With GGA-PBEsol, we obtain for aluminum nitride in Fm-3m (+3.6% shear strain between [001] and [110]) a mean nearest-neighbour (NN) spacing of 2.023 Å, a shortest N–X distance (X in the first shell) of 2.023 Å and a largest N–ligand distance in the first coordination shell of 2.023 Å. Calculations on Co3Ni2Si10 in Immm (+3% biaxial strain in the (001) plane, other dimensions held) with GGA-PBEsol yield a mean nearest-neighbour (NN) spacing of 2.333 Å, a shortest Co–X distance (X in the first shell) of 2.323 Å and a largest Co–ligand distance in the first coordination shell of 2.357 Å. With PBE+D3(BJ), we obtain for Al4S2SeTe in P3m1 (+1.5% uniaxial strain along [1-100], other dimensions held) a mean nearest-neighbour (NN) spacing of 2.444 Å, a shortest S–X distance (X in the first shell) of 2.370 Å and a largest S–ligand distance in the first coordination shell of 2.383 Å. Calculations on Ge3Sn in Fm-3m (on the lattice of Ni3Sn) with GGA-PBEsol yield a mean nearest-neighbour (NN) spacing of 2.531 Å and an average nearest-neighbor distance at the 8-coordinate Ge site of 2.531 Å. Calculations on S4TaW in P-3m1 (+2.4% biaxial strain in the (0001) plane, other dimensions held) with PBE+D3(BJ) yield a mean nearest-neighbour (NN) spacing of 2.454 Å, a shortest S–X distance (X in the first shell) of 2.441 Å and a largest S–ligand distance in the first coordination shell of 2.471 Å. With GGA-PBEsol, we obtain for As4Nb2P3SbTa2 in Cm (-1.5% biaxial strain in the (010) plane, other dimensions held) a mean nearest-neighbour (NN) spacing of 2.538 Å, a shortest Sb–X distance (X in the first shell) of 2.479 Å and a largest Sb–ligand distance in the first coordination shell of 2.794 Å. With GGA-PBE, we obtain for CdMgO4Zn2 in Pm (+3% biaxial strain in the (100) plane, other dimensions held) a mean nearest-neighbour (NN) spacing of 2.065 Å, a shortest Zn–X distance (X in the first shell) of 2.034 Å and a largest Zn–ligand distance in the first coordination shell of 2.072 Å. Calculations on Na3Cu5O4 in Cm (-2.4% biaxial strain in the (001) plane, other dimensions held) with GGA-PBEsol yield a mean nearest-neighbour (NN) spacing of 1.919 Å, a shortest O–X distance (X in the first shell) of 1.773 Å and a largest O–ligand distance in the first coordination shell of 1.843 Å. With r²SCAN, we obtain for Ba2ScTaO6 in Pmm2 (+3% uniaxial strain along [100], other dimensions held) a mean nearest-neighbour (NN) spacing of 2.171 Å, a shortest Ba–X distance (X in the first shell) of 2.793 Å and a largest Ba–ligand distance in the first coordination shell of 3.091 Å. Calculations on C5Si4Sn in I-4m2 (+3% biaxial strain in the (100) plane, other dimensions held) with GGA-PBEsol yield a mean nearest-neighbour (NN) spacing of 1.953 Å, a shortest Sn–X distance (X in the first shell) of 2.154 Å and a largest Sn–ligand distance in the first coordination shell of 2.167 Å. With GGA-PBEsol, we obtain for O6PbSrTi2 in I4mm (on the lattice of BaSrTi2O6) a mean nearest-neighbour (NN) spacing of 2.045 Å and an average nearest-neighbor distance at the 12-coordinate Pb site of 2.802 Å. Calculations on ScGaN2 in P4/mmm (on the lattice of ScInN2) with GGA-PBE yield a mean nearest-neighbour (NN) spacing of 2.302 Å and an average nearest-neighbor distance at the 6-coordinate Ga site of 2.311 Å. With GGA-PBE, we obtain for Sb2ZnZr in R3m (on the lattice of ZnTiSb2) a mean nearest-neighbour (NN) spacing of 2.679 Å and an average nearest-neighbor distance at the 4-coordinate Zr site of 2.804 Å. With PBE+D3(BJ), we obtain for Mo4Se3Te5 in Pm (+2% biaxial strain in the (001) plane, other dimensions held) a mean nearest-neighbour (NN) spacing of 2.635 Å, a shortest Te–X distance (X in the first shell) of 2.697 Å and a largest Te–ligand distance in the first coordination shell of 2.835 Å. Calculations on protactinium tetrachloride in I41/amd (on the lattice of PaBr4) with GGA-PBEsol yield a mean nearest-neighbour (NN) spacing of 2.719 Å and an average first-shell bond length around the Cl site of 2.719 Å. With GGA-PBEsol, we obtain for CuInO in Aem2 (-1.5% uniaxial strain along [100], other dimensions held) a mean nearest-neighbour (NN) spacing of 1.979 Å, a shortest In–X distance (X in the first shell) of 2.096 Å and a largest In–ligand distance in the first coordination shell of 2.536 Å. With PBE+D3(BJ), we obtain for NbPtSSe3 in P3m1 (on the lattice of VPtSSe3) a mean nearest-neighbour (NN) spacing of 2.511 Å and an average nearest-neighbor distance at the 6-coordinate Nb site of 2.563 Å. Calculations on Hf2N3Nb in P-3m1 with GGA-PBEsol (remark: doubtful) yield a mean nearest-neighbour (NN) spacing of 2.222 Å and an average nearest-neighbor distance at the 6-coordinate Hf site of 2.235 Å. With GGA-PBE, we obtain for Hf2O8SiZr in P-4m2 (on the lattice of Hf2ZrTiO8) a mean nearest-neighbour (NN) spacing of 2.009 Å and an average nearest-neighbor distance at the 4-coordinate Si site of 1.951 Å. Calculations on PdPt3Si4 in Pm (+2.25% biaxial strain in the (010) plane, other dimensions held) with LDA yield a mean nearest-neighbour (NN) spacing of 2.433 Å, a shortest Pt–X distance (X in the first shell) of 2.424 Å and a largest Pt–ligand distance in the first coordination shell of 2.967 Å. Calculations on a freestanding sheet of Mn2S2Se (on the lattice of Ti2S2Se) with GGA-PBE yield a mean nearest-neighbour (NN) spacing of 2.317 Å, a thickness t measured between outermost atomic centres of 6.412 Å and an average nearest-neighbor distance at the 4-coordinate Mn site of 2.319 Å. Calculations on Al2PSb in R3m (+3.6% shear strain between [1-100] and [11-20]) with GGA-PBE yield a mean nearest-neighbour (NN) spacing of 2.460 Å, a shortest P–X distance (X in the first shell) of 2.387 Å and a largest P–ligand distance in the first coordination shell of 2.513 Å. With GGA-PBEsol, we obtain for GaNW3 in Pm-3m (on the lattice of Cr3GaN) a mean nearest-neighbour (NN) spacing of 2.046 Å and an average nearest-neighbor distance at the 2-coordinate W site of 1.889 Å. With GGA-PBEsol, we obtain for BaCa3O4 in C2/m (-2.25% biaxial strain in the (010) plane, other dimensions held) a mean nearest-neighbour (NN) spacing of 2.344 Å, a shortest Ba–X distance (X in the first shell) of 2.568 Å and a largest Ba–ligand distance in the first coordination shell of 2.613 Å. With r²SCAN, we obtain for a freestanding sheet of GaInSe2 (+2.25% biaxial strain in its plane) a mean nearest-neighbour (NN) spacing of 2.584 Å, a thickness t measured between outermost atomic centres of 4.987 Å, a shortest Ga–X distance (X in the first shell) of 2.537 Å and a largest Ga–ligand distance in the first coordination shell of 2.625 Å. Calculations on CaO2Zn in P3m1 (+2% biaxial strain in the (0001) plane, other dimensions held) with GGA-PBEsol yield a mean nearest-neighbour (NN) spacing of 2.269 Å, a shortest O–X distance (X in the first shell) of 2.226 Å and a largest O–ligand distance in the first coordination shell of 2.371 Å. With GGA-PBE, we obtain for defect chalcopyrite cadmium indium telluride (on the lattice of CdGa2Te4) a mean nearest-neighbour (NN) spacing of 2.800 Å and an average nearest-neighbor distance at the 4-coordinate In site of 2.803 Å. With GGA-PBE, we obtain for HfSiO4 in F-43m (on the lattice of GeSiO4) a mean nearest-neighbour (NN) spacing of 1.578 Å and an average nearest-neighbor distance at the 4-coordinate Hf site of 1.817 Å. Calculations on Ti3MoAl8 in Imm2 (+3% biaxial strain in the (001) plane, other dimensions held) with GGA-PBEsol yield a mean nearest-neighbour (NN) spacing of 2.726 Å, a shortest Ti–X distance (X in the first shell) of 2.749 Å and a largest Ti–ligand distance in the first coordination shell of 3.058 Å. Calculations on WO2 in P21/c (on the lattice of HfO2) with GGA-PBE yield a mean nearest-neighbour (NN) spacing of 2.088 Å and an average nearest-neighbor distance at the 7-coordinate W site of 2.157 Å. With PBE+D3(BJ), we obtain for 1T-HfS2 in P-3m1 (+3% biaxial strain in the (0001) plane, other dimensions held) a mean nearest-neighbour (NN) spacing of 2.566 Å, a shortest S–X distance (X in the first shell) of 2.566 Å and a largest S–ligand distance in the first coordination shell of 2.566 Å. Calculations on zinc aluminate in Fd-3m (on the lattice of ZnGa2O4) with GGA-PBE yield a mean nearest-neighbour (NN) spacing of 2.003 Å and an average nearest-neighbor distance at the 6-coordinate Al site of 1.993 Å.